Calculations on diffusion of the pair of substitutional Sn and a vacancy on Si sites along the (110) twin boundary in MnP-type NiSi with RPBE (remark: not checked against measurements) yield a point-defect segregation energy from bulk NiSi (negative if exothermic) of -0.98 eV.